DFT results

We ran revTPSS on a neutral Ta vacancy in AgTaO3 in R-3c (40-atom cell) and found that its total magnetic moment per cell is 1 μ_B and its max. atomic spin moment ms is 0.339 μ_B.
When Ir_Si (site 1 of 2) in keatite (O2Si) (1/12 substitution) is calculated with LDA (remark: doubtful: the run may have ended in a false, metastable or unconverged electronic or spin state), the total magnetic moment per cell is 1 μ_B and the max. atomic spin moment ms is 0.606 μ_B.
When MnAl in Pm-3m is calculated with HISS (remark: doubtful), the total magnetic moment per cell is 59.17 μ_B.
When Pt substituting for V (site 3 of 4) in SrV4O10 in P-1 (1 in 8) is calculated with r2SCAN, the total magnetic moment per cell is 3 μ_B and the max. atomic spin moment ms is 0.640 μ_B.